First-principles data

Crystal  Symmetry  Functional  Volume [Å³ per atom]
Ag2ZnSiS4  Pc  PET-MAD-S 1.6 (machine-learned potential)  20.9